First-principles data

LiCaP (P63/mmc)
functional: r²SCAN
ΔH_f: -1.17 eV atom⁻¹

Zn2GeO3 (P-1)
functional: r²SCAN
ΔH_f: -1.51 eV atom⁻¹

AlMoO3(PO4) (P21)
functional: r²SCAN+rVV10
ΔH_f: -2.50 eV atom⁻¹

Sn2NbSiS6 (P1)
functional: r²SCAN+rVV10
ΔH_f: -0.78 eV atom⁻¹

Fe2O(O2)2 (I422)
functional: r²SCAN+U
ΔH_f: -0.94 eV atom⁻¹

Hf4NbC5 (R-3m)
functional: r²SCAN
ΔH_f: -1.00 eV atom⁻¹

Mn2HgSn (P4/mmm)
functional: r²SCAN+rVV10
ΔH_f: 0.02 eV atom⁻¹

K2Mn3F9 (Cmmm)
functional: r²SCAN+U
ΔH_f: -2.99 eV atom⁻¹